Calculated properties

* ScTiNi (Pnma): GGA-PBEsol V/N 16.3 A^3/atom
* Sc5SiS5 (C2/m): MACE-MPA-0 (machine-learned potential) V/N 19.7 A^3/atom
* Zr₆Co₄AgAu (I4/mmm): DFT-LDA V/N 16.2 A^3/atom
* ZrTeHI (R3m): rVV10 V/N 23.5 A^3/atom
* BiSnO₂Br (Fmm2): HSE V/N 19.9 A^3/atom
* MoWCoNi₂Si₄ (Cm): HSE V/N 13.8 A^3/atom
* La2Au (Pnma): PET-OMAD-S (machine-learned potential) V/N 28.8 A^3/atom
* Mg₆Ir₂Ag (P-3m1): r²SCAN V/N 17.0 A^3/atom
* TiWCo4Ru2Al4 (Pmm2): r²SCAN V/N 12.7 A^3/atom
* MgLaIr₂Ge₂ (P-3m1): r²SCAN V/N 19.0 A^3/atom
* IrNiO₄ (I4₁md): GGA-PBEsol V/N 9.8 A^3/atom
* BaCaZn₂Sn₂ (C2/m): r²SCAN (remark: doubtful: it relaxed to a cell whose proportions differ from the given one's by over 8%) V/N 28.0 A^3/atom